First-principles data

PBEsol ΔSCF on r²SCAN+rVV10 geometries gives a C atom (in CH3; bonded to 3 H, and to 3 W of the surface) of reacted AlMe2(OiPr) (split into C4H10AlO (on W) and CH3 (on W)) on bare W(110) slab (adsorbed at a surface density of 0.88 × 10¹⁴ per cm²) (remark: not checked against measurements; other products may be lower) a C 1s core-level shift vs. C bonded to 3 H and Al in gaseous AlMe2(OiPr) (adsorbate-free surface work function added) of -0.25 eV.

PBEsol ΔSCF on r²SCAN+rVV10 geometries predicts that a C atom (in C5H5Ru; bonded to H, 2 C and Ru; one of 5 alike) of the adsorbed product of the step O-H* + RuCp2 → O-Ru(C5H5)* + CpH on hydroxyl-terminated α-Al2O3(0001) at a bridging OH coverage of 15.3 nm⁻² (adsorbed at a surface density of 0.73 × 10¹⁴ per cm²) (remark: not checked against measurements; the product may have lower forms) has a core-level C 1s binding-energy shift (relative to C bonded to H, 2 C and Ru in gaseous RuCp2) of -1.11 eV.

r²SCAN ΔSCF on r²SCAN+rVV10 geometries predicts that a C atom (in a molecule with no bond to the surface; bonded to 2 H and 2 C; one of 2 alike) of intact adsorbed BuPO3H2 on amorphous SiO2 with 4.1 Si-CH3 groups/nm² (adsorbed at a surface density of 0.69 × 10¹⁴ per cm²) (remark: not checked against measurements; one small patch, and a learned potential made the glass) has a core-level C 1s binding-energy shift (relative to C bonded to 2 H and 2 C in gaseous BuPO3H2, a mean over 2 such atoms) of -0.93 eV, an initial-state part of the C 1s shift (relative to C bonded to 2 H and 2 C in gaseous BuPO3H2, a mean over 2 such atoms) of -0.34 eV and a final-state (screening) part of the C 1s shift (relative to C bonded to 2 H and 2 C in gaseous BuPO3H2, a mean over 2 such atoms) of -0.59 eV.

PBEsol ΔSCF on r²SCAN+rVV10 geometries gives a C atom (bonded to H and 2 C, and to 2 Co of the surface) of intact adsorbed MgCp2 on bare Co(0001) slab (adsorbed at a surface density of 1.19 × 10¹⁴ per cm²) (remark: not checked against measurements; partly dissociated, with a bond stretched by over 18%; at best metastable, as a reacted form is lower) a core-level C 1s binding-energy shift (relative to C bonded to H, 2 C and Mg in gaseous MgCp2, after adding the adsorbate-free surface's work function) of -0.26 eV.